{"formula": "β-germanium(IV) nitride", "sg": "P63/m, No. 176", "case": "positive charge carriers (holes)", "xc": "r2SCAN with spin–orbit coupling", "Seebeck coefficient α for a doping density of 1e+18/cm³ at 300 K [μV K⁻¹]": 713, "Seebeck coefficient α for a doping density of 1e+19/cm³ at 300 K [μV K⁻¹]": 514, "Seebeck coefficient α for a doping density of 1e+20/cm³ at 300 K [μV K⁻¹]": 316, "Seebeck coefficient α for a doping density of 1e+21/cm³ at 300 K [μV K⁻¹]": 122}
{"formula": "tetragonal Al2CS", "sg": "I-42d, No. 122", "case": "mobile electrons", "xc": "HSE06 with spin–orbit coupling", "Seebeck coefficient α for a doping density of 1e+18/cm³ at 900 K [μV K⁻¹]": -519, "Seebeck coefficient α for a doping density of 1e+19/cm³ at 900 K [μV K⁻¹]": -325, "Seebeck coefficient α for a doping density of 1e+20/cm³ at 900 K [μV K⁻¹]": -164}
{"formula": "BaLaAuSe2S", "sg": "Cmcm", "xc": "r2SCAN+rVV10 and r2SCAN", "frequency ω of the strongest infrared-active mode [cm⁻¹]": 130, "intensity of the strongest IR band [km/mol]": 337, "total integrated IR intensity [km/mol]": 1628, "maximum polar LO phonon wavenumber [cm⁻¹]": 261}
{"formula": "hexagonal BaSrAs2", "sg": "P-62m, No. 189", "xc": "HSE06 with spin–orbit coupling", "relaxation-time-normalized electrical conductivity of the undoped crystal parallel to the a axis at 600 K [×10¹⁸ per Ω m s]": 0.00064, "relaxation-time-normalized electrical conductivity of the undoped crystal parallel to the a axis at 900 K [×10¹⁸ per Ω m s]": 0.016, "σ_c/τ (undoped, 600 K) [×10¹⁸ per Ω m s]": 0.0039, "σ_c/τ (undoped, 900 K) [×10¹⁸ per Ω m s]": 0.12}
{"formula": "AgTaS3", "sg": "Cmcm", "xc": "r2SCAN with spin–orbit coupling", "remark": "The undoped crystal's own electrons and holes change the coefficient by 10 μV/K or more up to 10¹⁹ per cm³ at 300 K, up to 10²⁰ at 600 K and up to 10²⁰ at 900 K, and the second set's often at heavier doping and lower temperature too. Those values hang on the gap, and on giving electrons and holes the same relaxation time. r2SCAN usually makes a gap too narrow. HSE06 gives these bands a gap of 0.41 eV", "relaxation-time-normalized electrical conductivity of the undoped crystal parallel to the a axis at 300 K [×10¹⁸ per Ω m s]": 0.44, "relaxation-time-normalized electrical conductivity of the undoped crystal parallel to the a axis at 600 K [×10¹⁸ per Ω m s]": 1.4, "relaxation-time-normalized electrical conductivity of the undoped crystal parallel to the a axis at 900 K [×10¹⁸ per Ω m s]": 2.7, "σ_b/τ (undoped, 300 K) [×10¹⁸ per Ω m s]": 0.45, "σ_b/τ (undoped, 600 K) [×10¹⁸ per Ω m s]": 1.5, "σ_b/τ (undoped, 900 K) [×10¹⁸ per Ω m s]": 3.0}
{"formula": "Co2Ge", "sg": "Pnma", "xc": "r²SCAN", "vibrational Helmholtz energy A_vib at 50 K [meV atom⁻¹]": 36, "vibrational Helmholtz energy A_vib at 100 K [meV atom⁻¹]": 34, "vibrational Helmholtz energy A_vib at 200 K [meV atom⁻¹]": 19, "vibrational Helmholtz energy A_vib at 298 K [meV atom⁻¹]": -7, "vibrational Helmholtz energy A_vib at 600 K [meV atom⁻¹]": -127, "vibrational Helmholtz energy A_vib at 1000 K [meV atom⁻¹]": -345}
{"formula": "orthorhombic LaCrOS2", "sg": "Pnma, No. 62", "xc": "r²SCAN", "direction-averaged coefficient of linear thermal expansion (CLTE) at 300 K [×10⁻⁶ K⁻¹]": 9.8, "average linear CTE (300–1000 K) [×10⁻⁶ K⁻¹]": 10.6, "full-QHA average linear expansion coefficient α at 300 K [×10⁻⁶ K⁻¹]": 10.3, "mode-averaged Grüneisen parameter ⟨γ⟩ at T = 300 K": 1.37, "thermal pressure coefficient at 300 K [MPa/K]": 2.8, "ZPE-induced relative change in equilibrium volume [% of volume]": 0.55}
{"formula": "monoclinic InF2", "sg": "C2/c, No. 15", "case": "mobile electrons", "xc": "HSE06 with spin–orbit coupling", "Seebeck coefficient α for a doping density of 1e+18/cm³ at 900 K [μV K⁻¹]": -553, "Seebeck coefficient α for a doping density of 1e+19/cm³ at 900 K [μV K⁻¹]": -356, "Seebeck coefficient α for a doping density of 1e+20/cm³ at 900 K [μV K⁻¹]": -171}
{"formula": "KHCO3", "sg": "P21/c", "case": "electrons", "xc": "r2SCAN with spin–orbit coupling", "Seebeck coefficient α for a doping density of 1e+18/cm³ at 900 K [μV K⁻¹]": -662, "Seebeck coefficient α for a doping density of 1e+19/cm³ at 900 K [μV K⁻¹]": -464, "Seebeck coefficient α for a doping density of 1e+20/cm³ at 900 K [μV K⁻¹]": -273, "Seebeck coefficient α for a doping density of 1e+21/cm³ at 900 K [μV K⁻¹]": -130}
{"formula": "SrSnF6", "sg": "Fm-3m", "xc": "r²SCAN", "theoretical SOC-corrected minimum direct gap [eV]": 6.70}
{"formula": "CaLaAsS", "sg": "R3m", "xc": "r2SCAN and r2SCAN+rVV10", "largest electro-optic tensor element r_ij [pm/V]": 4.60, "max. electro-optic FOM (n³r) [pm/V]": 90.0, "maximum electro-optic figure of merit n³r/ε (ε along the field) [pm/V]": 5.43}
{"formula": "monoclinic YBiO4", "sg": "C2/c, No. 15", "xc": "r2SCAN with spin–orbit coupling", "remark": "The undoped crystal's own electrons and holes change the coefficient by 10 μV/K or more up to 10¹⁸ per cm³ at 900 K, and the second set's often at heavier doping and lower temperature too. Those values hang on the gap, and on giving electrons and holes the same relaxation time. r2SCAN usually makes a gap too narrow. HSE06 gives these bands a gap of 2.27 eV", "Seebeck coefficient along the maximum-conductivity direction at zero doping and T = 900 K [μV K⁻¹]": -629, "Seebeck coefficient S of the undoped material at 900 K along the axis of second-highest conductivity [μV K⁻¹]": -589, "undoped Seebeck coefficient along the third-best conducting direction at 900 K [μV K⁻¹]": -598}